amorphous indium gallium oxide with an atomic In:Ga ratio of 1:5, O vacancy (charge +1; the missing O was bonded to 1 In and 2 Ga; nearest metals In at 2.0 Å, Ga at 2.0 Å, Ga at 3.1 Å, Ga at 3.1 Å and Ga at 3.5 Å) / hybrid DFT (HSE06) (remark: not checked against measurements; a learned potential made the glass) / energy relative to the mean of the two neighbouring charge states (positive if this form is never stable) 0.67 eV
amorphous gallium zinc oxide with an atomic Ga:Zn ratio of 5:1, O vacancy (charge +1; the missing O was bonded to 1 Ga and 2 Zn; nearest metals Ga at 1.9 Å, Zn at 2.3 Å, Zn at 2.5 Å, Ga at 3.3 Å and Ga at 3.5 Å) / hybrid DFT (HSE06) (remark: not checked against measurements; a learned potential made the glass) / energy relative to the mean of the two neighbouring charge states (positive if this form is never stable) 0.66 eV